DFT results

At the r²SCAN level, In7MgBa2 (#115) shows an optical absorption per unit volume of a small spherical particle in water between 400 and 700 nm of 13 μm²/μm³ and an optical absorption per unit volume of a small spherical particle in water between 700 and 1350 nm of 5.0 μm²/μm³.